First-principles data

rhombohedral Br6Cu2Sn (R-3, no. 148), at 8 GPa by HSE06+D3 => density 6.219 g/cm3, mean nearest-neighbour (NN) spacing 2.537 angstrom, min. Sn–1NN distance 2.574 angstrom, first-shell Sn bond distance (max.) 2.574 angstrom, ΔV/V_0 -24.82 %
monoclinic Cu2SSiTe3Zn (Cm, no. 8) by hybrid DFT (HSE06) => E_form -0.38 eV per atom
rhombohedral CSi7Sn2 (R3m, no. 160), -0.75% biaxial strain parallel to (0001) by MACE-MPA-0 (machine-learned potential) => volume per atom 20.8 Å³ per atom
AgInS2 (P3m1) by DFT (r2SCAN) => E_form -0.55 eV per atom